Calculated properties

CsRbAg2SSe (Amm2)
functional: HSEsol
computed smallest direct gap: 2.572 eV

OsO2F4 (P61), +0.5% biaxial strain in the (0001) plane
functional: DD-RSH-CAM
computed smallest direct gap: 6.092 eV

tetragonal ScAu₂AsSe₄ (I-4, tetragonal)
functional: HSE12s
computed smallest direct gap: 1.410 eV

tetragonal CdPb₆S₇ (I4/mmm, tetragonal)
functional: HSE
computed smallest direct gap: 1.232 eV

rhombohedral C₅N₄ (R3c, rhombohedral), biaxial ε_∥ = +3%, (11-20) plane
functional: HSE12
computed smallest direct gap: 8.217 eV
median energy of the optical transitions: 10.83 eV

CH3F (P21/c), at 2 GPa
functional: HSE06+D3(BJ)
remark: doubtful: the cells may differ in a second way, such as a distortion that only some of them made, so their differences needn't come from the stated change
computed smallest direct gap: 9.139 eV
hole mass (harmonic mean over directions): 2.091 m_e

rhombohedral ordered Ge₁.₅Si₁.₅N₄ (R3, rhombohedral)
functional: evGW0@r2SCAN
computed smallest direct gap: 5.257 eV

triclinic CsSe₃ (P-1, triclinic), +0.8% uniaxial deformation along [001]
functional: PBE0
computed smallest direct gap: 2.539 eV

monoclinic PtSnSSe₃ (Pm, monoclinic)
functional: HISS+SOC
computed smallest direct gap: 1.616 eV

GaSH (P1)
functional: r2SCAN+D3(BJ)
computed smallest direct gap: 3.042 eV

orthorhombic ordered Ga₀.₂Al₀.₈N (Imm2, orthorhombic), keeping the InAl₄N₅ lattice
functional: GGA-PBEsol
computed smallest direct gap: 2.927 eV

orthorhombic ZrAg₃NaSe₂S₂ (Cmm2, orthorhombic)
functional: HSE
computed smallest direct gap: 2.672 eV
median energy of the optical transitions: 6.138 eV

monoclinic Na₂Te₅ (C2/m, monoclinic)
functional: HSE
computed smallest direct gap: 0.674 eV

orthorhombic ScHg₂RbTe₄ (I222, orthorhombic)
functional: r²SCAN
computed smallest direct gap: 1.842 eV

ZnNbVO6 (Cm)
functional: M06-SX
computed smallest direct gap: 4.678 eV

BaSr2Ti3O9 (P4/mmm), +1% biaxial strain in the (100) plane
functional: LDA+U
computed smallest direct gap: 2.437 eV

monoclinic KrF₃ (P2₁/c, monoclinic), pressurized to 1.5 GPa
functional: GW (G₀W₀@PBEsol)
computed smallest direct gap: 6.204 eV

orthorhombic Cd₃STe₂ (Imm2, orthorhombic)
functional: HSE
computed smallest direct gap: 1.139 eV

trigonal AlIn₃As₃P (P3m1, trigonal)
functional: r²SCAN
computed smallest direct gap: 0.744 eV

monoclinic Cd₃AsCl₃ (Pm, monoclinic)
functional: GGA-PBEsol
computed smallest direct gap: 0.717 eV

monoclinic ZnCd₂PbSe₄ (Cm, monoclinic), biaxial ε_∥ = +0.8%, (010) plane
functional: HSE
computed smallest direct gap: 1.907 eV
energy relative to the unstrained cell: 0.618 meV/atom
mean in-plane stress, positive in tension: 0.512 GPa

orthorhombic Al₃Ga₅PSb₇ (Pmm2, orthorhombic)
functional: HSE
computed smallest direct gap: 1.033 eV

monoclinic Ge₂Sb₂Se₅ (Cm, monoclinic)
functional: r²SCAN
remark: doubtful: the gap is so narrow that the bands may be crossed or inverted
computed smallest direct gap: 0.283 eV

monoclinic Zr₂TiS₅Se (Cm, monoclinic), biaxial ε_∥ = -2.25%, (001) plane
functional: PBE0
computed smallest direct gap: 1.945 eV
median energy of the optical transitions: 5.090 eV